First-principles data

crystal & case & method & remark & ⁶⁷Zn quadrupolar coupling constant C_Q [MHz] \\
\hline
a-Ga-Zn-O (cation ratio Ga:Zn = 1:1) & Zn atom (bonded to 4 O; 3.37 Å from the defect) at an O vacancy (charge +2; the missing O was bonded to 2 Ga and 2 Zn; nearest metals Ga at 1.8 Å, Ga at 2.0 Å, Zn at 2.1 Å, Zn at 2.6 Å and Zn at 3.4 Å) & LAK on r2SCAN geometries & such values missed their lab check; a learned potential made the glass; the sign means little, as η is near 1 & -20.4 \\
amorphous Ga-Zn oxide (Ga:Zn = 1:2) & Zn atom (bonded to 4 O at 1.87 to 2.03 Å), defect-free, quenched sample 3 & LAK on r2SCAN geometries & such values missed their lab check; a learned potential made the glass; the sign means little, as η is near 1 & 15.8 \\